{"compound": "InGaZnO₄ (amorphous, quench rate = 270 K/ps)", "system": "Zn atom (neighbours O at 1.92, 1.94 and 2.03 Å; H at 1.59 Å; nearest metal Zn at 2.82 Å; 1.59 Å from the defect) at interstitial H (charge -1; as H on metal; nearest metals Zn at 1.6 Å, In at 1.8 Å, Zn at 3.0 Å, Ga at 3.2 Å and In at 3.3 Å)", "method": "HSE06 ΔSCF on r2SCAN geometries", "remark": "not checked against measurements; a learned potential made the glass; usually not the lowest form at this charge; includes a lasting rearrangement of the glass; without the cell's charged background, about 0.2 eV higher per unit of positive charge", "Zn 2p binding energy relative to the average for zinc in the defect-free film [eV]": -0.75}